Computed values

compound  symmetry  theory  remark  CBM effective mass [m0]
NaLiTiTeO6  R3  BEEF-vdW  doubtful  1.02
LiSrHfNbO6  F-43m  SOGGA11  -  0.53
CdSiCl6  R-3  PBEsol  -  0.45
AgBGaLiO4  I-4  r2SCAN  -  0.40